Calculated properties

formula & case & theory & remark & result \\
\hline
GeO₂ in the amorphous state & reaction Ge-O + CH3OH → Ge-OCH3 + H-O of one molecule with one Ge-O bond, at one 1.77 Å bond picked for a low transition state, with the attacked Ge bonded to 4 O, and the leaving O to 2 Ge at an angle of 124° to the bond & r²SCAN+rVV10 & barely checked against measurements; a learned potential made the glass; probably about 0.2 eV too low, to judge by coupled cluster on molecules & reaction barrier measured from the free molecule and the empty glass -0.25 eV \\
GeS₂ in the amorphous state & reaction S-S + NH3 → S-NH2 + H-S of one molecule with one S-S bond, at one 2.02 Å bond picked as typical, with the attacked S bonded to 1 S and 1 Ge, and the leaving S to 1 S and 1 Ge at an angle of 105° to the bond & r²SCAN on r²SCAN+rVV10 geometries & barely checked against measurements; a learned potential made the glass; probably about 0.2 eV too low, to judge by coupled cluster on molecules; the highest of 2 saddles & reaction barrier measured from the free molecule and the empty glass 2.56 eV; activation barrier ΔE‡ referenced to the molecule's most stable precursor state at the bond 2.70 eV \\
HfSiO₄ in the amorphous state & reaction Hf-O + H2S → Hf-SH + H-O of one molecule with one Hf-O bond, at one 1.97 Å bond picked for a low product, with the attacked Hf bonded to 6 O, and the leaving O to 2 Hf at an angle of 107° to the bond & r²SCAN on r²SCAN+rVV10 geometries & barely checked against measurements; a learned potential made the glass; other bonds change too; probably about 0.2 eV too low, to judge by coupled cluster on molecules; the search is unsure in glasses with a metal; the attacked bond doesn't fully break & reaction barrier measured from the free molecule and the empty glass 0.25 eV \\
amorphous SiO2 with one OH group to six Si (modelled as Si36O75H6) & reaction Si-O + CH3OH → Si-OCH3 + H-O of one molecule with one Si-O bond, mean over 3 typical bonds & rev-vdW-DF2 on r²SCAN+rVV10 geometries & barely checked against measurements; the glass is a bond-switching model; probably about 0.2 eV too low, to judge by coupled cluster on molecules; at some sites it includes a lasting rearrangement of the glass; at some sites a higher saddle may lie on the way & reaction barrier measured from the free molecule and the empty glass 1.58 eV \\
densified a-SiO₂ & reaction Si-O + HCl → Si-Cl + H-O of one molecule with one Si-O bond, at one 1.65 Å bond picked for a low product, with the attacked Si bonded to 4 O, and the leaving O to 2 Si at an angle of 123° to the bond & r²SCAN on r²SCAN+rVV10 geometries & barely checked against measurements; the glass is a bond-switching model; probably about 0.2 eV too low, to judge by coupled cluster on molecules & reaction barrier measured from the free molecule and the empty glass 1.44 eV; activation barrier ΔE‡ referenced to the molecule's most stable precursor state at the bond 0.60 eV \\
BPSG with an atomic ratio B:P:Si = 3:2:14 (modeled as Si₂₈B₆P₄O₇₅) & reaction B-O + HBr → B-Br + H-O of one molecule with one B-O bond, at one 1.37 Å bond picked for a low transition state, with the attacked B bonded to 3 O, and the leaving O to 1 B and 1 Si at an angle of 118° to the bond & rev-vdW-DF2 on r²SCAN+rVV10 geometries & barely checked against measurements; the glass is a bond-switching model; probably about 0.2 eV too low, to judge by coupled cluster on molecules; the attacked bond doesn't fully break & reaction barrier measured from the free molecule and the empty glass 0.70 eV; activation barrier ΔE‡ referenced to the molecule's most stable precursor state at the bond 1.09 eV \\
GeSe in the amorphous state & reaction Ge-Ge + CH3OH → Ge-OCH3 + H-Ge of one molecule with one Ge-Ge bond, at one 2.6 Å bond picked as typical, with the attacked Ge bonded to 3 Se and 1 Ge, and the leaving Ge to 2 Se and 1 Ge at angles of 94° and 103° to the bond & r²SCAN+rVV10 & barely checked against measurements; a learned potential made the glass; probably about 0.2 eV too low, to judge by coupled cluster on molecules; the attacked bond doesn't fully break & reaction barrier measured from the free molecule and the empty glass 2.12 eV; activation barrier ΔE‡ referenced to the molecule's most stable precursor state at the bond 1.98 eV \\
SiOCN (amorphous, 11 at% H, model formula Si₄₀O₄₀N₁₈C₁₀H₁₄) & reaction Si-C + HCl → Si-Cl + H-C of one molecule with one Si-C bond, at one 2.03 Å bond picked for a low transition state, with the attacked Si bonded to 1 O, 1 N and 2 C, and the leaving C to 4 Si at angles of 99°, 115° and 116° to the bond & r²SCAN+rVV10 & barely checked against measurements; the glass is a bond-switching model; probably about 0.2 eV too low, to judge by coupled cluster on molecules; the highest of 2 saddles & reaction barrier measured from the free molecule and the empty glass 0.86 eV; activation barrier ΔE‡ referenced to the molecule's most stable precursor state at the bond 1.41 eV \\